DFT results

At the rev-vdW-DF2 level, chd adsorbed on Ir(111) precovered with 3.1 acac per nm² (1.61 nm² cell, acac: acetylacetonate, chd: 1,3-cyclohexadiene) (remark: this method missed its lab check on clean surfaces; the layer has a lower arrangement that the search missed; the search may have missed a lower arrangement of the layer; the clean surface's cell may differ in width; it binds differently on the clean surface) shows a shift in adsorption energy vs. the clean surface (positive if weaker) of 2.14 eV.

According to r2SCAN+rVV10//rev-vdW-DF2, Ru(tmm)(CO)3 adsorbed on Ru(10-15) precovered with 8.9 O per nm² (1.69 nm² cell, tmm: trimethylenemethane) (remark: the same calculation in rev-vdW-DF2 missed its lab check on clean surfaces; the layer rearranges into a higher form than its reference, and a lower one may exist; an adsorbed state may be short-lived; it may split as it lands; the layer has a lower arrangement that the search missed; the search may have missed a lower arrangement of the layer) has a shift in adsorption energy vs. the clean surface (positive if weaker) of 2.02 eV.

According to r2SCAN+rVV10//rev-vdW-DF2, COOH adsorbed on the Mo(110) surface precovered with 1.7 × 10^14 (CH3)3CN/cm² (supercell area of 1.75 nm²) (remark: the same calculation in rev-vdW-DF2 missed its lab check on clean surfaces; the clean surface's cell may differ in width) has a shift in adsorption energy vs. the clean surface (positive if weaker) of -0.05 eV.

According to rev-vdW-DF2, CuCl(ads) on θ-CuAl2(001) (Al-term., 6.2 C2H5/nm² preadsorbed) (supercell area of 1.46 nm²) (remark: this method missed its lab check on clean surfaces; the surface itself rearranges; an adsorbed state may be short-lived; the layer has a lower arrangement that the search missed) has a shift in adsorption energy vs. the clean surface (positive if weaker) of 0.76 eV.

According to optB88-vdW//rev-vdW-DF2, Ni(dmap)2 adsorbed on Ni/Si-terminated NiSi(111) precovered with 13.0 Si per nm² (1.54 nm² cell, dmap: 1-dimethylamino-2-propoxide) (remark: the same calculation in rev-vdW-DF2 missed its lab check on clean surfaces; an adsorbed state may be short-lived; the search may have missed a lower arrangement of the layer; the clean surface was searched harder than the layer; it binds differently on the clean surface) has a shift in adsorption energy vs. the clean surface (positive if weaker) of 2.87 eV.

At the rev-vdW-DF2 level, Co(acac)3 adsorbed on Si-terminated CoSi2(111) precovered with 2.0 acac per nm² (1.49 nm² cell, acac: acetylacetonate) (remark: this method missed its lab check on clean surfaces; it binds differently on the clean surface) shows a shift in adsorption energy vs. the clean surface (positive if weaker) of 0.01 eV.

At the r2SCAN+rVV10//rev-vdW-DF2 level, SiH4 adsorbed on the Si-terminated NbSi2(10-12) surface precovered with 13.7 Si atoms/nm² (supercell area of 1.53 nm²) (remark: the same calculation in rev-vdW-DF2 missed its lab check on clean surfaces; an adsorbed state may be short-lived; the layer has a lower arrangement that the search missed; it binds differently on the clean surface) shows a shift in adsorption energy vs. the clean surface (positive if weaker) of 0.64 eV.

According to RPBE//rev-vdW-DF2, Mo(PF3)6 on Si-terminated tetragonal MoSi2(112) with 19.4 preadsorbed Mo atoms per nm² (supercell area of 1.65 nm²) (remark: the same calculation in rev-vdW-DF2 missed its lab check on clean surfaces; it binds differently on the clean surface) has a shift in adsorption energy vs. the clean surface (positive if weaker) of 0.17 eV.

According to RPBE//rev-vdW-DF2, Si3H8 adsorbed on the mixed cobalt/silicon-terminated (100) face of CoSi already covered with 8.5 chlorine atoms per square nanometer (supercell area of 1.17 nm²) (remark: the same calculation in rev-vdW-DF2 missed its lab check on clean surfaces; the surface itself rearranges; it may split as it lands; an adsorbate has partly split; an adsorbed state may be short-lived; it binds differently on the clean surface) has a shift in adsorption energy vs. the clean surface (positive if weaker) of 2.33 eV.

According to rev-vdW-DF2, SiH3SiHSiH3 adsorbed on a silicon-terminated C54 TiSi2(111) surface already carrying 10.3 CH3 per square nanometer (supercell area of 1.36 nm²) (remark: this method missed its lab check on clean surfaces; the surface itself rearranges; the layer has a lower arrangement that the search missed; may include a further rebuilding of the surface; it binds differently on the clean surface) has a shift in adsorption energy vs. the clean surface (positive if weaker) of 1.70 eV.

According to rev-vdW-DF2, HCOO coadsorbed with acac on Rh(111) (acac preadsorbed at 1.9 nm⁻²) (1.57 nm² cell, acac: acetylacetonate) (remark: this method missed its lab check on clean surfaces; the clean surface's cell may differ in width) has a shift in adsorption energy vs. the clean surface (positive if weaker) of -0.10 eV.

At the r2SCAN+rVV10//rev-vdW-DF2 level, TaI5 on Al-terminated Al3Ta(110) with a preadsorbed CH3CH(CH2)CH3 density of 3.6 × 10¹⁴ cm⁻² (supercell area of 1.4 nm²) (remark: the same calculation in rev-vdW-DF2 missed its lab check on clean surfaces; the layer rearranges into a higher form than its reference, and a lower one may exist; an adsorbed state may be short-lived; it binds differently on the clean surface) shows a shift in adsorption energy vs. the clean surface (positive if weaker) of 2.22 eV.

At the r2SCAN+rVV10//rev-vdW-DF2 level, Al(CH3)2Cl on the Al-terminated (100) surface of RuAl precovered with 13.0 F/nm² (supercell area of 1.07 nm²) (remark: the same calculation in rev-vdW-DF2 missed its lab check on clean surfaces; the surface itself rearranges; the layer rearranges into a higher form than its reference, and a lower one may exist; an adsorbed state may be short-lived; it binds differently on the clean surface) shows a shift in adsorption energy vs. the clean surface (positive if weaker) of 0.20 eV.